ωB97M(2)//PBE0-D3(BJ) run on gas-phase reaction TeCl2 + NH3 → TeCl(NH2) + HCl (remark: not checked against measurements) finished: ΔH(298 K) of reaction = 27.9 kJ/mol
CCSD(T)//PBE0-D3(BJ) run on gas-phase reaction Al(N(CH3)2)2(dmap) → Al(N(CH3)2)2 + dmap, dmap: 1-dimethylamino-2-propoxide (remark: not checked against measurements) finished: enthalpy change for the reaction at 298 K = 580.8 kJ/mol
CCSD(T)//ωB97X-D3(BJ) run on exchange reaction AlF3(g) + SiCl4(g) → AlClF2(g) + SiCl3F(g) (remark: not checked against measurements) finished: molar reaction enthalpy ΔrH at T = 298 K = -28.8 kJ/mol
ωB97M-V//PBE0-D3(BJ) run on gas-phase reaction SbEt3 + NH3 → SbEt2(NH2) + C2H6 (remark: not checked against measurements) finished: ΔH(298 K) of reaction = -16.3 kJ/mol, free energy change ΔG for the reaction at 298 K, 1 bar = -21 kJ/mol, free energy change ΔG for the reaction at 500 K, 1 bar = -25 kJ/mol, free energy change ΔG for the reaction at 700 K, 1 bar = -29 kJ/mol
ωB97M-V//ωB97X-D3(BJ) run on gas-phase reaction CuI + CH3 → Cu + CH3I (remark: this method missed its lab check on transition metals' reaction enthalpies) finished: molar reaction enthalpy ΔrH at T = 298 K = 39.8 kJ/mol, ΔrG(100 °C, 1 bar) = 51.7 kJ/mol, ΔrG(200 °C, 1 bar) = 55.2 kJ/mol, ΔrG(300 °C, 1 bar) = 58.8 kJ/mol, ΔrG(400 °C, 1 bar) = 62.5 kJ/mol
r2SCAN-D4//ωB97X-D3(BJ) run on gas-phase silylation Co(tmeda)Cl2 + SiH4 → Co(tmeda)(SiH3)Cl + HCl, tmeda: tetramethylethylenediamine (remark: not checked against measurements) finished: molar reaction enthalpy ΔrH at T = 298 K = 140.6 kJ/mol
PW6B95-D3(BJ)//ωB97X-D3(BJ) run on gas-phase reaction Hf(CH3O)(MeCp)2(CH3) + HOSiH2OSiH2OH → Hf(OSiH2OSiH2OH)(MeCp)2(CH3) + CH3OH, second reactant: a molecular model of a pair of neighbouring silanols; surface modeled: silica (remark: not checked against measurements) finished: molar reaction enthalpy ΔrH at T = 298 K = -42.1 kJ/mol
rev-vdW-DF2//PBE0-D3(BJ) run on gas-phase reaction CoH(PF3)4 → CoH(PF3)3 + PF3 (remark: the same calculation in ωB97M-V missed its lab check) finished: enthalpy change for the reaction at 298 K = 177.9 kJ/mol
r2SCAN-D4//ωB97X-D3(BJ) run on the gas-phase oxidative addition Ir(MeCp) + SiH2Cl2 → IrH(SiHCl2)(MeCp) (remark: the same calculation in ωB97M-V missed its lab check on transition metals' reaction enthalpies; strong spin-orbit coupling is left out) finished: molar reaction enthalpy ΔrH at T = 298 K = -360.1 kJ/mol
r2SCAN+rVV10//PBE0-D3(BJ) run on gas-phase reaction SiO → O + Si (remark: not checked against measurements) finished: enthalpy change for the reaction at 298 K = 785.8 kJ/mol
r2SCAN-D4//PBE0-D3(BJ) run on gas-phase reaction AlMe2(NEtMe) → AlMe2(NHMe) + C2H4 (remark: not checked against measurements) finished: ΔH(298 K) of reaction = 80.4 kJ/mol
r2SCAN-D4//PBE0-D3(BJ) run on gas-phase reaction Ti(NMe2)3(OMe) → TiH(NMe2)3 + HCHO (remark: not checked against measurements) finished: ΔH(298 K) of reaction = 256.5 kJ/mol
CCSD(T)//ωB97X-D3(BJ) run on gas-phase protolysis CuCl + HN(CH3)2 → Cu(N(CH3)2) + HCl (remark: the same calculation in ωB97M-V missed its lab check on transition metals' reaction enthalpies) finished: molar reaction enthalpy ΔrH at T = 298 K = 138.6 kJ/mol
CCSD(T)//PBE0-D3(BJ) run on gas-phase reaction HfCl4 + H2S → HfCl3(SH) + HCl (remark: not checked against measurements) finished: ΔH(298 K) of reaction = 66.1 kJ/mol
ωB97M(2)//PBE0-D3(BJ) run on gas-phase reaction GeCl3(NEt2) → GeCl3(NHEt) + C2H4 (remark: not checked against measurements) finished: ΔH(298 K) of reaction = 78.1 kJ/mol
CCSD(T)//ωB97X-D3(BJ) run on MoO2Br2 + CO → MoOBr2 + CO2 (O transfer, gas phase) (remark: the same calculation in ωB97M-V missed its lab check on transition metals' reaction enthalpies) finished: molar reaction enthalpy ΔrH at T = 298 K = 69.0 kJ/mol
r2SCAN-D4//ωB97X-D3(BJ) run on gas-phase abstraction Ni(dmap)2 + OH → Ni(CH3N(CH3)CH2C(CH3)O)(dmap) + H2O, dmap: 1-dimethylamino-2-propoxide (remark: the same calculation in ωB97M-V missed its lab check on transition metals' reaction enthalpies) finished: molar reaction enthalpy ΔrH at T = 298 K = -132.9 kJ/mol
RPBE//PBE0-D3(BJ) run on gas-phase reaction Ir(MeCp)(chd) → Ir(cyclo[CH2CHCHCHCHCH])(MeCp) + H, chd: 1,3-cyclohexadiene (remark: not checked against measurements) finished: enthalpy change for the reaction at 298 K = 341.1 kJ/mol
PBE0-D3(BJ)//ωB97X-D3(BJ) run on the gas-phase ligand exchange Al(CH3CH(CH3)O)(CH3)2 + SiH2Cl2 → Al(CH3)2Cl + SiH2ClOCH(CH3)2 (remark: not checked against measurements) finished: molar reaction enthalpy ΔrH at T = 298 K = -44.0 kJ/mol
r2SCAN+rVV10//PBE0-D3(BJ) run on the gas-phase reaction CH2CHCHCH2 → CH2CHCCH + H2 (remark: not checked against measurements) finished: enthalpy change for the reaction at 298 K = 191.7 kJ/mol
ωB97M-V//ωB97X-D3(BJ) run on exchange reaction ReCl5(g) + Si2H6(g) → ReHCl4(g) + SiH3SiH2Cl(g) (remark: not checked against measurements; strong spin-orbit coupling is left out) finished: molar reaction enthalpy ΔrH at T = 298 K = -31.2 kJ/mol, ΔrG(100 °C, 1 bar) = -43.7 kJ/mol, ΔrG(200 °C, 1 bar) = -46.7 kJ/mol, ΔrG(300 °C, 1 bar) = -49.7 kJ/mol, ΔrG(400 °C, 1 bar) = -52.5 kJ/mol
CCSD(T)//PBE0-D3(BJ) run on gas-phase reaction SiFI3 → SiFI2 + I finished: enthalpy change for the reaction at 298 K = 289.8 kJ/mol
ωB97M-V//PBE0-D3(BJ) run on the gas-phase reaction GaH2(OSiMe3) → GaH + SiMe3(OH) (remark: not checked against measurements) finished: ΔH(298 K) of reaction = 134.2 kJ/mol, free energy change ΔG for the reaction at 298 K, 1 bar = 93 kJ/mol, free energy change ΔG for the reaction at 500 K, 1 bar = 63 kJ/mol, free energy change ΔG for the reaction at 700 K, 1 bar = 33 kJ/mol
optB88-vdW//PBE0-D3(BJ) run on gas-phase reaction ZnF2 → ZnF + F finished: enthalpy change for the reaction at 298 K = 503.8 kJ/mol
CCSD(T)//PBE0-D3(BJ) run on gas-phase reaction Al(C2H5)3 → Al(C2H5) + CH3CH2CH2CH3 (remark: not checked against measurements) finished: enthalpy change for the reaction at 298 K = 113.9 kJ/mol
ωB97M(2)//PBE0-D3(BJ) run on gas-phase reaction SiI4 + NH3 → SiI3(NH2) + HI finished: ΔH(298 K) of reaction = 11.2 kJ/mol
PBE0-D3(BJ)//ωB97X-D3(BJ) run on gas-phase reaction between TaF5 and SiH3 yielding TaF4 and SiH3F by abstraction (remark: the same calculation in ωB97M-V missed its lab check on transition metals' reaction enthalpies; strong spin-orbit coupling is left out) finished: molar reaction enthalpy ΔrH at T = 298 K = -41.0 kJ/mol
ωB97M-V//PBE0-D3(BJ) run on gas-phase reaction GeMe3(nBu) → GeHMe3 + C4H8, C4H8: 1-butene (remark: not checked against measurements) finished: ΔH(298 K) of reaction = 107.6 kJ/mol, free energy change ΔG for the reaction at 298 K, 1 bar = 60 kJ/mol, free energy change ΔG for the reaction at 500 K, 1 bar = 24 kJ/mol, free energy change ΔG for the reaction at 700 K, 1 bar = -11 kJ/mol
PW6B95-D3(BJ)//ωB97X-D3(BJ) run on homogeneous gas-phase silylation step ZrCl4 + SiH4 → Zr(SiH3)Cl3 + HCl (remark: not checked against measurements) finished: molar reaction enthalpy ΔrH at T = 298 K = 196.5 kJ/mol
ωB97M-V//PBE0-D3(BJ) run on gas-phase reaction NbBr5 + H2O → NbBr4(OH) + HBr (remark: not checked against measurements) finished: ΔH(298 K) of reaction = -4.2 kJ/mol, free energy change ΔG for the reaction at 298 K, 1 bar = -8 kJ/mol, free energy change ΔG for the reaction at 500 K, 1 bar = -12 kJ/mol, free energy change ΔG for the reaction at 700 K, 1 bar = -16 kJ/mol
PBE0-D3(BJ)//ωB97X-D3(BJ) run on the gas-phase ligand exchange IrF6 + Zn(C2H5)2 → Ir(C2H5)F5 + Zn(C2H5)F (remark: not checked against measurements; strong spin-orbit coupling is left out) finished: molar reaction enthalpy ΔrH at T = 298 K = -138.1 kJ/mol
CCSD(T)//ωB97X-D3(BJ) run on the gas-phase protolysis MoOF4 + HCl → MoOClF3 + HF (remark: the same calculation in ωB97M-V missed its lab check on transition metals' reaction enthalpies) finished: molar reaction enthalpy ΔrH at T = 298 K = 15.1 kJ/mol